- orthorhombic ZrHfN2 (Pmmn): PET-OMat-S (machine-learned potential) arithmetic mean of the Voigt and Reuss shear moduli 132.9 GPa, Hill-averaged Young's modulus 337.3 GPa, Poisson's ratio (Voigt–Reuss–Hill average) 0.269, polycrystalline longitudinal elastic wave velocity vl 6.367 km s⁻¹, polycrystalline transverse sound velocity 3.578 km s⁻¹, elastic Debye temperature θD 519.0 K
- tetragonal Ni3CoFe6 (P4mm): SevenNet-l3i5 (machine-learned potential) arithmetic mean of the Voigt and Reuss shear moduli 71.01 GPa, Hill-averaged Young's modulus 168.1 GPa, elastic tensor component C11 218.8 GPa, elastic tensor component C12 2.53 GPa, elastic tensor component C13 58.38 GPa, elastic tensor component C33 127.2 GPa
- monoclinic ZrCaAs2O8 (C2/m): PBEsol arithmetic mean of the Voigt and Reuss shear moduli 36.12 GPa, Hill-averaged Young's modulus 89.09 GPa, max. Γ phonon freq. (computed cell) 924.9 cm-1, Poisson's ratio (Voigt–Reuss–Hill average) 0.233, polycrystalline longitudinal elastic wave velocity vl 5.109 km s⁻¹, polycrystalline transverse sound velocity 3.013 km s⁻¹
- orthorhombic Zn4CdMgO6 (Cmmm): MACE-MPA-0 (machine-learned potential) arithmetic mean of the Voigt and Reuss shear moduli 60.11 GPa, Hill-averaged Young's modulus 159.8 GPa, max. Γ phonon freq. (computed cell) 527.3 cm-1, mixing energy relative to MgZn2O3 and CdZn2O3 in the I4/mmm structure 17.77 meV/atom, Poisson's ratio (Voigt–Reuss–Hill average) 0.329, polycrystalline longitudinal elastic wave velocity vl 6.093 km s⁻¹
- orthorhombic Ni8Y2SiGe (Immm): PET-OMat-S (machine-learned potential) arithmetic mean of the Voigt and Reuss shear moduli 66.50 GPa, Hill-averaged Young's modulus 173.4 GPa, max. Γ phonon freq. (computed cell) 382.0 cm-1, mixing energy relative to YNi4Si and YNi4Ge in the Cmmm structure -0.239 meV/atom, Poisson's ratio (Voigt–Reuss–Hill average) 0.303, polycrystalline longitudinal elastic wave velocity vl 5.607 km s⁻¹
- monoclinic BiIn4Ag (Pm): MACE-MPA-0 (machine-learned potential) arithmetic mean of the Voigt and Reuss shear moduli 5.73 GPa, Hill-averaged Young's modulus 16.36 GPa, Poisson's ratio (Voigt–Reuss–Hill average) 0.426
- Au4In4Te3Se5 (P1): MACE-MPA-0+D3(BJ) (machine-learned potential) arithmetic mean of the Voigt and Reuss shear moduli 9.98 GPa, Hill-averaged Young's modulus 26.78 GPa, max. Γ phonon freq. (computed cell) 223.3 cm-1, mixing energy relative to AuInTe2 and AuInSe2 in the I-42m structure -0.489 meV/atom, Poisson's ratio (Voigt–Reuss–Hill average) 0.341, polycrystalline longitudinal elastic wave velocity vl 2.433 km s⁻¹
- BeZnSnGeP4 (I-4): PET-OMAD-S (machine-learned potential) arithmetic mean of the Voigt and Reuss shear moduli 45.71 GPa, Hill-averaged Young's modulus 114.6 GPa, elastic tensor component C11 116.7 GPa, elastic tensor component C12 56.02 GPa, elastic tensor component C13 56.97 GPa, elastic tensor component C33 125.5 GPa
- Hf2TiS3Se3 (R3): PET-OMat-S+D3(BJ) (machine-learned potential) arithmetic mean of the Voigt and Reuss shear moduli 28.13 GPa, Hill-averaged Young's modulus 68.75 GPa, elastic tensor component C11 123.2 GPa, elastic tensor component C12 27.97 GPa, elastic tensor component C13 13.35 GPa, elastic tensor component C33 51.87 GPa
- clinopyroxene CoSrGe2O6: rigid-ion Morse (force field) arithmetic mean of the Voigt and Reuss shear moduli 39.20 GPa, Hill-averaged Young's modulus 101.9 GPa, Poisson's ratio (Voigt–Reuss–Hill average) 0.299, polycrystalline longitudinal elastic wave velocity vl 5.277 km s⁻¹, polycrystalline transverse sound velocity 2.824 km s⁻¹, elastic Debye temperature θD 398.3 K
- trigonal NiPdCo4 (P3m1): PET-OMat-S (machine-learned potential) arithmetic mean of the Voigt and Reuss shear moduli 82.84 GPa, Hill-averaged Young's modulus 215.5 GPa, elastic tensor component C11 310.4 GPa, elastic tensor component C12 132.8 GPa, elastic tensor component C13 101.7 GPa, elastic tensor component C33 329.2 GPa
- tetragonal Al5Pd2Zr (I4/mmm): MACE-MPA-0 (machine-learned potential) arithmetic mean of the Voigt and Reuss shear moduli 74.68 GPa, Hill-averaged Young's modulus 189.3 GPa, elastic tensor component C11 215.5 GPa, elastic tensor component C12 83.16 GPa, elastic tensor component C13 99.31 GPa, elastic tensor component C33 227.0 GPa
- Zr9Mo4O3 (P63/mmc): CHGNet 0.3.0 (machine-learned potential) arithmetic mean of the Voigt and Reuss shear moduli 15.47 GPa, Hill-averaged Young's modulus 44.31 GPa, elastic tensor component C11 124.2 GPa, elastic tensor component C12 96.95 GPa, elastic tensor component C13 97.49 GPa, elastic tensor component C33 148.2 GPa
- orthorhombic Al2Re3Mn (Amm2): MACE-MPA-0 (machine-learned potential) arithmetic mean of the Voigt and Reuss shear moduli 109.8 GPa, Hill-averaged Young's modulus 283.4 GPa, max. Γ phonon freq. (computed cell) 281.7 cm-1, mixing energy relative to Mn2Al and Re2Al in the I4/mmm structure 16.02 meV/atom, Poisson's ratio (Voigt–Reuss–Hill average) 0.290, polycrystalline longitudinal elastic wave velocity vl 5.278 km s⁻¹
- monoclinic SnHf2S5Se (Cm): PET-MAD-S 1.6+D3(BJ) (machine-learned potential) arithmetic mean of the Voigt and Reuss shear moduli 21.42 GPa, Hill-averaged Young's modulus 53.24 GPa, max. Γ phonon freq. (computed cell) 332.1 cm-1, mixing energy relative to Hf3S5Se and Sn3S5Se in the Cm structure 9.056 meV/atom, Poisson's ratio (Voigt–Reuss–Hill average) 0.242
- orthorhombic In2AsSb (Pmc21): PBEsol arithmetic mean of the Voigt and Reuss shear moduli 22.56 GPa, Hill-averaged Young's modulus 58.56 GPa, Poisson's ratio (Voigt–Reuss–Hill average) 0.298, calculated Vickers hardness (empirical relation) 3.406 GPa, polycrystalline longitudinal elastic wave velocity vl 3.725 km s⁻¹, polycrystalline transverse sound velocity 1.998 km s⁻¹
- monoclinic Y6SbP2S3 (C2/m): MACE-MPA-0 (machine-learned potential) arithmetic mean of the Voigt and Reuss shear moduli 48.13 GPa, Hill-averaged Young's modulus 119.3 GPa, Poisson's ratio (Voigt–Reuss–Hill average) 0.240
- Al3Ga3PAs5 (R3): PET-OMat-S (machine-learned potential) arithmetic mean of the Voigt and Reuss shear moduli 40.52 GPa, Hill-averaged Young's modulus 100.4 GPa, elastic tensor component C11 122.4 GPa, elastic tensor component C12 41.19 GPa, elastic tensor component C13 27.12 GPa, elastic tensor component C33 141.1 GPa
- tetragonal SiGeS4 (I41/a): r²SCAN+D3(BJ) arithmetic mean of the Voigt and Reuss shear moduli 21.27 GPa, Hill-averaged Young's modulus 53.16 GPa, mixing energy relative to GeS2 and SiS2 in the P42/nmc structure -4.172 meV/atom
- tetragonal In5AgSe8 (P-42m): PET-OMAD-S+D3(BJ) (machine-learned potential) arithmetic mean of the Voigt and Reuss shear moduli 14.55 GPa, Hill-averaged Young's modulus 38.74 GPa, elastic tensor component C11 49.12 GPa, elastic tensor component C12 35.06 GPa, elastic tensor component C13 29.75 GPa, elastic tensor component C33 57.74 GPa
- monoclinic RhRuTe4 (P21/c): MACE-MPA-0 (machine-learned potential) arithmetic mean of the Voigt and Reuss shear moduli 62.18 GPa, Hill-averaged Young's modulus 153.6 GPa, Poisson's ratio (Voigt–Reuss–Hill average) 0.235, polycrystalline longitudinal elastic wave velocity vl 4.539 km s⁻¹, polycrystalline transverse sound velocity 2.670 km s⁻¹, elastic Debye temperature θD 311.3 K
- trigonal HfAg2Cl6 (P-31m): rVV10 arithmetic mean of the Voigt and Reuss shear moduli 5.50 GPa, Hill-averaged Young's modulus 15.11 GPa, elastic tensor component C11 39.06 GPa, elastic tensor component C12 23.47 GPa, elastic tensor component C13 9.29 GPa
- FePtNi2 (I-4m2): EAM (force field) arithmetic mean of the Voigt and Reuss shear moduli 56.46 GPa, Hill-averaged Young's modulus 154.1 GPa, elastic tensor component C11 223.6 GPa, elastic tensor component C12 168.7 GPa, elastic tensor component C13 175.6 GPa, elastic tensor component C33 224.3 GPa
- triclinic BiIrBa2O6 (P-1): MACE-MPA-0 (machine-learned potential) arithmetic mean of the Voigt and Reuss shear moduli 23.30 GPa, Hill-averaged Young's modulus 65.59 GPa, Poisson's ratio (Voigt–Reuss–Hill average) 0.408, polycrystalline longitudinal elastic wave velocity vl 4.292 km s⁻¹, polycrystalline transverse sound velocity 1.695 km s⁻¹, elastic Debye temperature θD 227.9 K